{"compound": "Si2H6 on an initially clean (010) face of NiSi, orthorhombic Pnma cell, shortest axis b", "system": "coverage 0.89 per nm², intact", "method": "rev-vdW-DF2", "remark": "the thin slab distorts; the surface is metastable, as it has a lower form; at best metastable, as a reacted form is lower in r2SCAN+rVV10", "shortest bond from adsorbate Si to surface Ni [Å]": 2.30}